Calculated properties

Formula  Case  Theory  Remark  E_ads = E(surface + reactant) − E(surface) − E(reactant) [eV]  ΔE (separated reactants → product) [eV]
β-Si3N4(0001) (NH2: 6.0 nm⁻², NH: 6.0 nm⁻²)  etch step (*N)2SiF2 + SF4(g) → (*N)SiF3 + *N(SF3) (SF4 breaking the Si-N back bond; once the site has reacted with 1 HF; the site also has a dative bond to *NH2), 1.50 nm² cell  rev-vdW-DF2//r²SCAN+rVV10  not checked against measurements  -0.70  0.39